Calculated properties

Within PBEsol + non-self-consistent spin-orbit coupling on rescaled r2SCAN geometries, an unsupported 1.79-nm-thick nanosheet with (110) faces, made of wolfram (Im-3m, No. 229) (8 atomic layers) is found to have a Fermi-level DOS per atom of 0.580 states/(eV atom).

Within optB88-vdW//rev-vdW-DF2, the CO adlayer on the Si-terminated Mo5Si3(110) surface (1.01 nm² cell) (remark: not checked against measurements) is found to have an adsorption energy per adsorbate averaged over the adlayer, 1.0 per square nanometre, negative if bound of -1.61 eV, an adsorption energy per adsorbate averaged over the adlayer, 4.0 per square nanometre, negative if bound of -1.45 eV, an adsorption energy per adsorbate averaged over the adlayer, 5.0 per square nanometre, negative if bound of -1.34 eV, an adsorption energy per adsorbate averaged over the adlayer, 6.0 per square nanometre, negative if bound of -1.25 eV, an adsorption energy per adsorbate averaged over the adlayer, 8.0 per square nanometre, negative if bound of -1.12 eV and an adsorption energy per adsorbate averaged over the adlayer, 9.9 per square nanometre, negative if bound of -0.98 eV.